DFT results

According to CCSD(T)//ωB97X-D3(BJ), dissociative attachment (e + SnBr → Sn⁻ + Br, gas phase) (remark: not checked against measurements) has a thermochemical onset at 0 K of 2.04 eV.